RPBE//rev-vdW-DF2 run on RuO(CH₃)F₃* → RuOF₃* + CH₃* on Ru(0001) (remark: further bonds break past the saddle) finished: activation barrier from the adsorbed reactant = 0.55 eV